| formula | symmetry | expt. | method | result |
|---|---|---|---|---|
| Br2F2Nb | Immm | - | r2SCAN + spin-orbit coupling | energy separation of the spin-split valence bands 0.00 meV; valence-band spin-splitting coefficient α 0.00 eV Å; conduction-band spin splitting 0.00 meV; coefficient α of the linear-in-k spin splitting in the conduction band 0.00 eV Å |
| PdPtSr4 | P4/mmm | - | r2SCAN | PDOS(E_F) of strontium 4d orbitals per eV per atom of Sr 0.14; PDOS(E_F) of palladium 4d orbitals per eV per atom of Pd 0.019; PDOS(E_F) of platinum 5d orbitals per eV per atom of Pt 0.021 |
| Au2GaZn4 | C2/m | - | r2SCAN | NN Au–Zn separation 2.56 angstrom; NN Zn–Ga separation 2.64 angstrom |
| BiCs3F7 | Cm | - | HSE06 | magnitude of the largest Bi magnetic moment within atomic spheres 0.16 Bohr magnetons; magnitude of the largest F magnetic moment within atomic spheres 0.11 Bohr magnetons |
| Au2P2S6 | C2/m | - | r2SCAN+rVV10 | PDOS(E_F) of gold 5d orbitals per eV per atom of Au 0.18; PDOS(E_F) of phosphorus 3p orbitals per eV per atom of P 0.021; PDOS(E_F) of sulfur 3p orbitals per eV per atom of S 0.13 |
| Cu3Au-type TiZn3 | - | - | r2SCAN | color coordinate L* 71; CIELAB a* 7; CIELAB b* (+ yellow, − blue) 8; C* value in CIELAB color space 11 |
| CLa3Mg | C2/m | - | r2SCAN | NN La–C separation 2.47 angstrom; Mg–Mg nearest-neighbor distance 2.97 angstrom |
| Mg6InBi5 | P-1 | - | HSE06 | computed band gap including spin-orbit coupling 0.00 eV |
| GaNi16Sr2 | R3m | - | r2SCAN | plasma frequency ω_p 2.88 eV; Fermi-surface rms average of v_F 2.00 ×10⁵ m/s; resistivity–mean free path product (ρλ) 17.3 ×10⁻¹⁶ Ω m²; lowest free-carrier plasma energy 2.60 eV; maximum plasma frequency 3.02 eV; product of resistivity and electron mean free path along the most favourable axis 15.7 ×10⁻¹⁶ Ω m² |
| BaClSe | Immm | - | r2SCAN+rVV10 | energy separation ΔE to the next valence band 0.00 eV |
| silica | C222 | SiO2 (amorphous): bulk modulus = 36.9 GPa | r2SCAN | incompressibility 21 GPa |
| CaMnSnO4 | Imma | - | r2SCAN+U | C11 227 GPa; C12 68.9 GPa; C13 108 GPa; C22 174 GPa; C23 123 GPa; C33 165 GPa |
| BiO3Y | C2/c | - | r2SCAN | pressure coefficient of the band gap dE_g/dP -24.9 meV/GPa; computed dE_g/d ln V 1.62 eV; computed change in the smallest direct energy gap per unit volumetric strain 1.60 eV; bulk modulus −V(∂P/∂V) 65.1 GPa |
| CaNbF6 | C2/m | - | r2SCAN shifted to the HSE06 gap | computed onset energy in excess of the band gap E_g 0.12 eV; energy at which direct absorption first reaches 10 per micrometre 2.38 eV; absorption coefficient at 589 nm from direct transitions 0.00 per μm; η_max of an ideal 0.5 μm thick solar cell (direct transitions only) 3.0 % |
| CP2Ti6 | C2/m | - | r2SCAN | ρλ product along the least favorable axis 29.8 ×10⁻¹⁶ Ω m² |
| ScNiP | P21/m | - | r2SCAN | 400–700 nm absorption cross section per volume of a sphere in water in the small-particle limit 12 μm²/μm³; 700–1350 nm absorption cross section per volume of a sphere in water in the small-particle limit 3.7 μm²/μm³ |